DFT results

1. Nb4GaC2P (P-6m2), at 3 GPa: r²SCAN N(E) within ~0.2 eV of EF 0.354 states/eV per atom
2. Au₄Sc₃ (I4/mmm): GGA-PBEsol N(E) within ~0.2 eV of EF 0.886 states/eV per atom, modulus of rigidity (Hill average) 44.77 GPa, aggregate Young's modulus Y (VRH) 118.3 GPa, elastic stiffness c11 144.6 GPa, elastic stiffness c12 106.4 GPa, elastic stiffness c13 78.98 GPa
3. ordered GaAs₀.₅Sb₀.₅ (R3m), -1% biaxial strain in the (10-10) plane: GGA-PBEsol N(E) within ~0.2 eV of EF 0.032 states/eV per atom, strain energy Es 2.056 meV/atom, average in-plane stress (tensile positive) -1.212 GPa
4. MgCa₄Sr (P4/mmm): HSE N(E) within ~0.2 eV of EF 0.810 states/eV per atom, modulus of rigidity (Hill average) 9.79 GPa, aggregate Young's modulus Y (VRH) 24.70 GPa, elastic stiffness c11 30.22 GPa, elastic stiffness c12 8.25 GPa, elastic stiffness c13 15.14 GPa
5. Co5Mn2 (C2/m), on the lattice of Co5Pd2: r²SCAN N(E) within ~0.2 eV of EF 0.741 states/eV per atom, spin polarization near EF -58.95 %, maximum atom-resolved spin moment 3.583 μB
6. KRuO3 (R-3), +4.5% biaxial strain in the (0001) plane: GGA-PBEsol (remark: doubtful: the average over energy may be far from the value at the Fermi level itself, and can even change the other way) N(E) within ~0.2 eV of EF 0.531 states/eV per atom
7. Ni3Sn (P63/mmc), at 2 GPa: OFR2 N(E) within ~0.2 eV of EF 0.594 states/eV per atom
8. ZnAl₅Y₄ (Amm2), +1% uniaxial strain along [100]: DFT-LDA N(E) within ~0.2 eV of EF 0.826 states/eV per atom
9. B₃AlN₃As (Pmm2): GGA-PBEsol N(E) within ~0.2 eV of EF 0.091 states/eV per atom
10. Ga₂InScN₄ (P4/mmm): AM05 N(E) within ~0.2 eV of EF 0.089 states/eV per atom
11. Mo4AgGeC2 (P-6m2): r²SCAN N(E) within ~0.2 eV of EF 0.505 states/eV per atom, modulus of rigidity (Hill average) 78.81 GPa, aggregate Young's modulus Y (VRH) 209.1 GPa, elastic stiffness c11 319.1 GPa, elastic stiffness c12 117.0 GPa, elastic stiffness c13 162.7 GPa
12. HfZr₄SiN₂ (P6̄m2): DFT-LDA N(E) within ~0.2 eV of EF 0.600 states/eV per atom
13. CoV (Pm-3m), +1% uniaxial strain along [110], other dimensions held: GGA-PBEsol N(E) within ~0.2 eV of EF 1.079 states/eV per atom, Fermi velocity averaged over the Fermi surface 2.553 10⁵ m/s, spin polarization near EF 68.33 %, maximum atom-resolved spin moment 1.187 μB, magneto-crystalline anisotropy energy per atom (positive values indicate an easy axis) 0.001 meV/atom, Ku 0.010 MJ/m³
14. Ag2PdSn (P21/m), +4.5% shear strain between [010] and [100]: GGA-PBEsol N(E) within ~0.2 eV of EF 0.350 states/eV per atom, strain energy Es 1.396 meV/atom, τ 0.618 GPa
15. Sb3Te4 (R-3m), at 4.5 GPa: rev-vdW-DF2 N(E) within ~0.2 eV of EF 0.472 states/eV per atom
16. Sn₆CuPt (R3̄), on the lattice of PtAgSn6: DFT-LDA N(E) within ~0.2 eV of EF 0.472 states/eV per atom